| Crystal | Case | Theory | Remark | Log10 of the uptake rate on Ru(0001) over that on SiO2 (150 °C) |
|---|---|---|---|---|
| bare Ru(0001) versus amorphous SiO2 with 4.1 OH per nm² | initial uptake of tricarbonyl(trimethylenemethane)ruthenium after the inhibitor 2,2,6,6-tetramethyl-3,5-heptanedione (enol) (100 Pa; a layer with a one-molecule gap in each cell wherever it stays), precursor at 10 Pa | transition-state theory on r²SCAN+rVV10 (no better than guessing on published processes) | this method missed its lab check on sticking probabilities; first steps on ideal surfaces, not a film's selectivity; one patch of a glass that a learned potential made; the reference surface relaxed to a lower form; the slab has a lower form; this approach missed its lab check on selectivity; uptake on Ru(0001) is rough; uptake on SiO2 may be too low | 7.6 |